crystal & symmetry & theory & result \\
\hline
Ta2AlGaB2 & Pm & LDA & density of states within about 0.4 eV of the Fermi level 0.365 states/eV per atom; energy of mixing from TaAlB and TaGaB in the Cmcm structure -2.345 meV/atom \\
Mg2RhAl3 & R-3m & BEEF-vdW & density of states within about 0.4 eV of the Fermi level 0.349 states/eV per atom \\